* CsCl-type NiAl(110) / about 10 Å of melt-quenched Ti3SiN4 / CsCl-type NiAl(110) junction, 3 small samples computed, value for the lowest in energy, bottom layer written first and top layer last, close-packed atomic rows parallel: LDA + Landauer transport (remark: the same calculation in r2SCAN missed its lab check on sharp joins of pure metals; a learned potential made the glass; its magnetic state is unsure) areal resistance 4.88 fΩ m², electron reflection coefficient R (mean) 83.7 %, specific Landauer conductance (per unit area) 0.1716 ×10¹⁵ S/m²
* Σ17 (530)[001] symmetric tilt grain boundary in C11b MoSi2: LAK + Landauer transport (remark: the same calculation in r2SCAN missed its lab check on pure metals' clean boundaries; sensitive to the cell, as the crystal has few channels) areal resistance 12.4 fΩ m², electron reflection coefficient R (mean) 56.2 %, specific Landauer conductance (per unit area) 0.04535 ×10¹⁵ S/m²
* Ir/O/Ir sandwich with fcc (111) leads and an O coverage of 3.5 atoms/nm², stacking from bottom to top, close-packed rows parallel, leads aligned: r2SCAN + Landauer transport (remark: this method missed its lab check on sharp joins of pure metals; an idealized interface) areal resistance 0.274 fΩ m², electron reflection coefficient R (mean) 34.2 %, specific Landauer conductance (per unit area) 1.247 ×10¹⁵ S/m²
* W-W contact between bcc (001) faces with interfacial F at 8.3 at/nm², bottom-to-top order, close-packed directions parallel: LAK + Landauer transport (remark: the same calculation in r2SCAN missed its lab check on sharp joins of pure metals; an idealized interface) areal resistance 1.95 fΩ m², electron reflection coefficient R (mean) 60.2 %, specific Landauer conductance (per unit area) 0.3086 ×10¹⁵ S/m²
* symmetric Σ17(223)[1-10] tilt boundary in face-centered cubic copper: PBEsol + Landauer transport (remark: the same calculation in r2SCAN missed its lab check) areal resistance 0.138 fΩ m², electron reflection coefficient R (mean) 13.3 %, specific Landauer conductance (per unit area) 0.9682 ×10¹⁵ S/m²
* the (21-34) twin boundary in hcp Os: r2SCAN + Landauer transport (remark: this method missed its lab check; may not be converged) areal resistance 0.896 fΩ m², electron reflection coefficient R (mean) 56.1 %, specific Landauer conductance (per unit area) 0.6255 ×10¹⁵ S/m²
* bcc molybdenum (110) junction with an approximately 10 Å thick melt-quenched TiN film at the interface, 3 small samples computed, value for the lowest in energy, bottom layer written first and top layer last, close-packed atomic rows parallel: PBEsol + Landauer transport (remark: the same calculation in r2SCAN missed its lab check on sharp joins of pure metals; a learned potential made the glass; the film has reacted with the leads; its magnetic state is unsure) areal resistance 3.78 fΩ m², electron reflection coefficient R (mean) 81.9 %, specific Landauer conductance (per unit area) 0.2165 ×10¹⁵ S/m²
* asymmetric 46.4° grain boundary (12 -11 5)/(16 -3 -5) (Σ29) in CsCl-type RuAl: LAK + Landauer transport (remark: the same calculation in r2SCAN missed its lab check on pure metals' clean boundaries) areal resistance 1.33 fΩ m², mean electron reflection probability for incidence from the (12 -11 5) grain 65.0 %, mean electron reflection probability for incidence from the (16 -3 -5) grain 63.3 %, specific Landauer conductance (per unit area) 0.4808 ×10¹⁵ S/m²
* asymmetric 21.8° grain boundary (1 -5 3)/(1 -17 5) (Σ21) in fcc Al: LAK + Landauer transport (remark: the same calculation in r2SCAN missed its lab check) areal resistance 0.329 fΩ m², mean electron reflection probability for incidence from the (1 -5 3) grain 30.8 %, mean electron reflection probability for incidence from the (1 -17 5) grain 32.1 %, specific Landauer conductance (per unit area) 0.9557 ×10¹⁵ S/m²
* (11-27)[1-100] symmetric tilt grain boundary of hcp Ru: LAK + Landauer transport (remark: the same calculation in r2SCAN missed its lab check) areal resistance 0.746 fΩ m², electron reflection coefficient R (mean) 56.8 %, specific Landauer conductance (per unit area) 0.7619 ×10¹⁵ S/m²
* Σ75 (7-51)[11-2] symmetric tilt grain boundary in CsCl-type IrAl: r2SCAN + Landauer transport (remark: this method missed its lab check on pure metals' clean boundaries; may not be converged) areal resistance 7.16 fΩ m², electron reflection coefficient R (mean) 69.0 %, specific Landauer conductance (per unit area) 0.09631 ×10¹⁵ S/m²
* the Σ97 (5 5 12)[1-10] symmetric tilt grain boundary in bcc Mo: r2SCAN + Landauer transport (remark: this method missed its lab check) areal resistance 0.739 fΩ m², electron reflection coefficient R (mean) 47.2 %, specific Landauer conductance (per unit area) 0.6390 ×10¹⁵ S/m²
* fcc Rh(111)/hcp Ru(0001)/fcc Rh(111) junction with 4 atomic layers of Ru, listed from the bottom up, strained by up to 0.4%, close-packed rows parallel, the two leads twinned: PBEsol + Landauer transport (remark: the same calculation in r2SCAN missed its lab check on sharp joins of pure metals; an idealized interface) areal resistance 0.477 fΩ m², electron reflection coefficient R (mean) 51.2 %, specific Landauer conductance (per unit area) 1.072 ×10¹⁵ S/m²
* Rh/H/Rh sandwich with fcc (111) leads and an H coverage of 3.6 atoms/nm², stacking from bottom to top, close-packed rows parallel, leads aligned: LAK + Landauer transport (remark: the same calculation in r2SCAN missed its lab check on sharp joins of pure metals; an idealized interface) areal resistance 0.0238 fΩ m², electron reflection coefficient R (mean) 5.04 %, specific Landauer conductance (per unit area) 2.123 ×10¹⁵ S/m²
* (31-42) boundary between twin-related grains of close-packed hexagonal Hf: PBEsol + Landauer transport (remark: the same calculation in r2SCAN missed its lab check; may depend on the cell's size) areal resistance 2.81 fΩ m², electron reflection coefficient R (mean) 59.7 %, specific Landauer conductance (per unit area) 0.2123 ×10¹⁵ S/m²
* Ru/a-TaN/Ru junction with an approximately 10 Å film of melt-quenched TaN between hcp Ru(0001) slabs, mean over 3 small models, layers listed bottom up, close-packed rows aligned: r2SCAN + Landauer transport (remark: this method missed its lab check on sharp joins of pure metals; a learned potential made the glass) areal resistance 4.87 fΩ m²
* the Σ3 (112)[1-10] symmetric tilt grain boundary (coherent twin) in bcc Ta: LAK + Landauer transport (remark: the same calculation in r2SCAN missed its lab check) areal resistance 0.371 fΩ m², electron reflection coefficient R (mean) 37.8 %, specific Landauer conductance (per unit area) 1.021 ×10¹⁵ S/m²
* the asymmetric 33.6° grain boundary (-2 -13 5)/(-3 -3 2) (Σ33) in CsCl-type NiAl: LAK + Landauer transport (remark: the same calculation in r2SCAN missed its lab check on pure metals' clean boundaries) areal resistance 0.955 fΩ m², mean electron reflection probability for incidence from the (-2 -13 5) grain 48.4 %, mean electron reflection probability for incidence from the (-3 -3 2) grain 51.1 %, specific Landauer conductance (per unit area) 0.5209 ×10¹⁵ S/m²
* the (105)[010] symmetric tilt grain boundary in C11b WSi2: PBEsol + SOC + Landauer transport (remark: the same calculation in r2SCAN missed its lab check on pure metals' clean boundaries; sensitive to the cell, as the crystal has few channels) areal resistance 6.65 fΩ m², electron reflection coefficient R (mean) 52.2 %, specific Landauer conductance (per unit area) 0.07852 ×10¹⁵ S/m²
* the (21-32) twin boundary in WC-type MoP: PBEsol + Landauer transport (remark: the same calculation in r2SCAN missed its lab check on pure metals' clean boundaries) areal resistance 2.11 fΩ m², electron reflection coefficient R (mean) 58.9 %, specific Landauer conductance (per unit area) 0.2798 ×10¹⁵ S/m²
* Sc substituting for Al at the asymmetric 35.4° grain boundary (1 -4 1)/(-11 -4 5) (Σ27) in L12 Al3Sc, energetically preferred among the arrangements tried, N_antisite/A = 1.88 nm⁻²: PBEsol + Landauer transport (remark: the same calculation in r2SCAN missed its lab check on pure metals' clean boundaries) areal resistance 1.86 fΩ m², mean electron reflection probability for incidence from the (1 -4 1) grain 52.1 %, mean electron reflection probability for incidence from the (-11 -4 5) grain 51.1 %, specific Landauer conductance (per unit area) 0.2777 ×10¹⁵ S/m²
* the C54 TiSi2(001) / 3 atomic planes of N-terminated rock-salt TiN(111) / bcc Mo(110) junction, listed from the bottom up, matched at 7:18:20 surface cells, strained by up to 3.1%, each crystal's close-packed rows turned from the last one's by 15° then 0°, with a the shortest axis and c the longest: r2SCAN + Landauer transport (remark: this method missed its lab check on sharp joins of pure metals; an idealized interface; may not be converged) areal resistance 3.67 fΩ m², average electron backscattering probability at the interface for incidence from the lower TiSi2 61.9 %, mean reflection coefficient for electrons arriving from the top Mo layer 83.1 %, specific Landauer conductance (per unit area) 0.1977 ×10¹⁵ S/m²
* (101)[010] symmetric tilt grain boundary in θ-CuAl2: PBEsol + Landauer transport (remark: the same calculation in r2SCAN missed its lab check on pure metals' clean boundaries; a lower structure of the clean boundary exists) areal resistance 0.639 fΩ m², electron reflection coefficient R (mean) 39.2 %, specific Landauer conductance (per unit area) 0.6142 ×10¹⁵ S/m²
* Si-terminated fluorite NiSi2(111)/O/Si-terminated fluorite NiSi2(111) junction with 8 O atoms/nm², listed from the bottom up, close-packed rows parallel, the two leads twinned: r2SCAN + Landauer transport (remark: this method missed its lab check on sharp joins of pure metals; an idealized interface) areal resistance 17.7 fΩ m², electron reflection coefficient R (mean) 91.0 %, specific Landauer conductance (per unit area) 0.05154 ×10¹⁵ S/m²
* fcc-Ir(111)/melt-quenched-TaN/fcc-Ir(111) stack with a barrier of about 5 Å, lowest-energy of 3 small supercells, listed bottom upward, close-packed rows parallel, leads in a twin relation: LAK + Landauer transport (remark: the same calculation in r2SCAN missed its lab check on sharp joins of pure metals; a learned potential made the glass) areal resistance 7.11 fΩ m², electron reflection coefficient R (mean) 93.0 %, specific Landauer conductance (per unit area) 0.1308 ×10¹⁵ S/m²
* MnP-type NiSi(010)–B–MnP-type NiSi(010) junction with 7 B atoms per nm², bottom-to-top order, close-packed directions parallel: LAK + Landauer transport (remark: the same calculation in r2SCAN missed its lab check on sharp joins of pure metals; an idealized interface) areal resistance 1.62 fΩ m², electron reflection coefficient R (mean) 47.4 %, specific Landauer conductance (per unit area) 0.2916 ×10¹⁵ S/m²
* the Σ17 (410)[001] symmetric tilt grain boundary in bcc Nb: LAK + Landauer transport (remark: the same calculation in r2SCAN missed its lab check; may depend on the cell's size) areal resistance 0.561 fΩ m², electron reflection coefficient R (mean) 51.6 %, specific Landauer conductance (per unit area) 0.9207 ×10¹⁵ S/m²
* Σ27 (552)[1-10] symmetric tilt grain boundary in CsCl-type RhAl: LAK + Landauer transport (remark: the same calculation in r2SCAN missed its lab check on pure metals' clean boundaries) areal resistance 3.68 fΩ m², electron reflection coefficient R (mean) 59.8 %, specific Landauer conductance (per unit area) 0.1625 ×10¹⁵ S/m²
* hcp Ru(0001) / fluorite PtAl2(110) junction, bottom layer first, 15 lower to 4 upper surface cells, strain at most 1.5%, close-packed rows parallel: PBEsol + Landauer transport (remark: the same calculation in r2SCAN missed its lab check on sharp joins of pure metals; an idealized interface; a lower structure may exist) areal resistance 1.58 fΩ m², average reflection probability R for electrons incident from the lower Ru side 75.2 %, average electron reflection probability on incidence from the upper PtAl2 55.1 %, specific Landauer conductance (per unit area) 0.4114 ×10¹⁵ S/m²
* Ta-terminated rock-salt TaN(111) / C11b MoSi2(110) junction, stack order bottom → top, 7:3 coincidence-lattice match, strained by at most 2.6%, twist angle 19° between consecutive crystals' close-packed rows: PBEsol + SOC + Landauer transport (remark: the same calculation in r2SCAN missed its lab check on sharp joins of pure metals; an idealized interface; may not be converged; sensitive to the cell, as the crystal has few channels) areal resistance 8.66 fΩ m², average electron backscattering probability at the interface for incidence from the lower TaN 95.1 %, average electron reflection probability on incidence from the upper MoSi2 38.1 %, specific Landauer conductance (per unit area) 0.07691 ×10¹⁵ S/m²
* the C54 TiSi2(001) / 4 atomic planes of bcc W(110) / C54 TiSi2(001) junction, listed from the bottom up, matched at 4:11:4 surface cells, strained by up to 2.2%, each crystal's close-packed rows turned from the last one's by 13° then 13°, with a the shortest axis and c the longest: LAK + Landauer transport (remark: the same calculation in r2SCAN missed its lab check on sharp joins of pure metals; an idealized interface) areal resistance 2.96 fΩ m², electron reflection coefficient R (mean) 61.2 %, specific Landauer conductance (per unit area) 0.2069 ×10¹⁵ S/m²
* bcc Mo(110) / Y-terminated CrB-type YSi(010) junction, stack order bottom → top, 14:6 coincidence-lattice match, strained by at most 1.2%, twist angle 6° between consecutive crystals' close-packed rows: r2SCAN + Landauer transport (remark: this method missed its lab check on sharp joins of pure metals; an idealized interface) areal resistance 3.76 fΩ m², average reflection probability R for electrons incident from the lower Mo side 85.5 %, average electron reflection probability on incidence from the upper YSi 40.5 %, specific Landauer conductance (per unit area) 0.1673 ×10¹⁵ S/m²